AlGa2P3O12 (C2), +2% uniaxial deformation along [010]
functional: DFT (PBE)
total energy per atom referenced to zero strain: 0.696 meV per atom
σ (uniaxial, tension positive): 1.053 GPa

MgSnO2 (Pmm2), Pmm2 order with 67% unlike pairs
functional: MACE-MPA-0+D3(BJ) (machine-learned potential)
remark: doubtful: it relaxed to a cell whose proportions differ from the given one's by over 8%
relative energy vs. Imma ordering: 12.71 meV per atom

Ti3AlN (Pm-3m), at 3 GPa
functional: PET-MAD-S 1.6 (machine-learned potential)
softest optical mode frequency at q = 0 (negative if unstable): 227.4 1/cm

Ge3Hf3N8 (Pm)
functional: optB88-vdW
computed band gap: 1.0 eV

Ga3As2Sb (P3m1)
functional: MACE-MPA-0 (machine-learned potential)
stiffness matrix element C44: 23.58 GPa
Poisson's ratio (Voigt–Reuss–Hill average): 0.282
Vickers hardness HV from an empirical formula: 3.984 GPa
polycrystalline longitudinal sound velocity: 4.096 km s⁻¹
S-wave velocity of the polycrystalline material: 2.258 km s⁻¹
Debye temperature ΘD from the average sound velocity: 253.8 K

Fe-Co-Pt-Ni compound FeCo3PtNi3 (P4mm), +2% uniaxial deformation along [001]
functional: PW91
density of states N(E) averaged over approximately EF ± 0.2 eV: 1.045 states/eV per atom
spin polarisation near the Fermi level: -65.42 %
max. atomic spin moment ms: 2.772 Bohr magnetons

In2Ga3P2As3 (Imm2), at 4 GPa
functional: PET-OMat-S (machine-learned potential)
average volume per atom: 23 Å^3/atom

PdNi3Si4 (Pm), +3.6% uniaxial strain along [001], other dimensions held
functional: GFN1-xTB (tight binding)
remark: doubtful: it relaxed to a cell whose proportions differ from the given one's by over 8%
total energy per atom referenced to zero strain: 7.173 meV per atom
σ (uniaxial, tension positive): 4.076 GPa

alpha-Ga4GeO8 (C2/m)
functional: r2SCAN meta-GGA
computed lowest direct band-gap energy E_dir: 2.968 eV

ZnSiN2 (P3m1)
functional: PET-OMat-S (machine-learned potential)
remark: without LO-TO splitting
highest Γ-point phonon frequency: 976 1/cm

Sc-Mo-Ga compound ScMoGa2 (Pmm2), +2% equibiaxial strain in (001), other strain components zero
functional: DFT (PBEsol)
density of states N(E) averaged over approximately EF ± 0.2 eV: 0.716 states/eV per atom
average Fermi velocity: 3.070 10⁵ m/s
total energy per atom referenced to zero strain: 11.52 meV per atom
avg. in-plane stress (+ = tension): 5.406 GPa

In-Sn compound InSn (P63/mmc)
functional: WC
remark: doubtful
average Fermi velocity: 9.894 10⁵ m/s